Computed values

At the PBEsol level, the (10-10) surface of Sc2Rh3Ga (space group P-3m1) (7.6 Å film) shows an average DOS within approximately ±0.2 eV of the Fermi level of 0.548 states/eV per atom.
According to r2SCAN+SOC, the (11$\bar{2}$0) surface of YLaSeS (space group R3m) (8.0 Å thick film) has an average DOS within approximately ±0.2 eV of the Fermi level of 0.613 states/eV per atom.
According to PBEsol, CoRhMnTi (space group F$\bar{4}$3m) has an average DOS within approximately ±0.2 eV of the Fermi level of 0.450 states/eV per atom, an average electron speed at the Fermi level of 2.965 10⁵ m/s, a spin polarization around the Fermi energy of 18.16 % and a maximum site-projected spin moment of 3.289 μB.
At the PBEsol level, the (11$\bar{2}$0) surface of GaZnAu$_{4}$Sc$_{2}$ (space group R$\bar{3}$m) (6.9 Å thick film) (remark: doubtful) shows an average DOS within approximately ±0.2 eV of the Fermi level of 0.484 states/eV per atom.